Simulation summary

RPBE//rev-vdW-DF2 gives the elementary step SiI3OH* → SiI3* + OH* over Mo/Si-terminated MoSi2(110) (tetragonal phase) a barrier height from the adsorbed reactant to the transition state of 1.14 eV and a transition-state energy referenced to the vapour-phase reactant of -0.18 eV.

RPBE//rev-vdW-DF2 gives the reaction SiH2I2* → SiHI2* + H* on Si-terminated PtSi(011) (axes b < a < c) precovered with 3.8 CH3 per nm² (1.58 nm² cell) (remark: the reactant is unbound in this method, so this means little) a barrier height from the adsorbed reactant to the transition state of 0.02 eV.